DFT results

Task: estimate the PBEsol result for the (101) face of YTOS (Y2Ti2O5S2) (I4/mmm, no. 139) (7.4 Å film).
Answer: conduction band minimum below the vacuum level 3.74 eV

Task: estimate the PBEsol result for the (001) face of foordite (tin niobate) (11.1 Å film).
Answer: conduction band minimum below the vacuum level 4.59 eV

Task: estimate the MVS result for a (11-20)-oriented YAuSi surface (P63mc, no. 186) (4.3 Å film).
Answer: conduction band minimum below the vacuum level 3.75 eV

Task: estimate the WC result for the (010) face of zinc tungstate (ZnWO4) (P21/c, no. 14) (11.7 Å film).
Answer: conduction band minimum below the vacuum level 4.84 eV

Q: What does PBEsol give for a (110)-oriented CsLiPbSe2 surface (C2/m, no. 12) (8.6 Å film)?
A: The conduction band minimum below the vacuum level is 1.97 eV.

Q: What does HSE06 give for a (11-20)-oriented LuSF surface (R-3m, no. 166) (3.9 Å film)?
A: The conduction band minimum below the vacuum level is 3.07 eV.

Q: What does r2SCAN give for a (11-20)-oriented InGa4As3Sb2 surface (R3m, no. 160) (8.4 Å film)?
A: The conduction band minimum below the vacuum level is 3.88 eV.

Q: What does PBEsol+D3(BJ) give for a sheet of ZnTe (R-3m) (3 layers)?
A: The conduction band minimum below the vacuum level is 4.31 eV.
Experiment gives ZnTe (cubic, F-43m) an electron affinity of 3.5 eV.

Q: What does HSE06 give for a (100)-oriented slab of CaBi2F8 (about 8 Å thick (on the ordered crystal's own axes), with Cl for the outermost F)?
A: The conduction band minimum below the vacuum level is 4.45 eV.

Task: estimate the MVS result for a (110)-oriented rutile-type silicon dioxide surface (8.9 Å film).
Answer: conduction band minimum below the vacuum level 3.35 eV
Experiment gives SiO2 (phase not stated) an electron affinity of 0.9 eV.

Task: estimate the vdW-DF-C09 result for a (100)-oriented Ca2PtO4 surface (Pbam, no. 55) (5.7 Å film).
Answer: conduction band minimum below the vacuum level 3.26 eV

Q: What does SOGGA give for a two-dimensional crystal of InGa5TeSe5 (remark: doubtful)?
A: The conduction band minimum below the vacuum level is 3.97 eV.

Task: estimate the HSE06 result for a (010)-oriented Cu2SiS2Se surface (Imm2, no. 44) (22.0 Å film).
Answer: conduction band minimum below the vacuum level 3.87 eV

Task: estimate the HSE06 result for the (110) surface of Sn2GeSi (I-42d) (8.6 Å film, hydrogen-capped).
Answer: conduction band minimum below the vacuum level 3.28 eV

Task: estimate the r2SCAN+rVV10 result for neutral antisite Te on the Se sublattice (site 4 of 8) in a sheet of Mo5Se8Te2 (30-atom cell) (remark: doubtful).
Answer: conduction band minimum below the vacuum level 3.90 eV

Q: What does r2SCAN+SOC give for the (110) surface of CaYAuSn (F-43m) (5.2 Å film)?
A: The conduction band minimum below the vacuum level is 3.05 eV.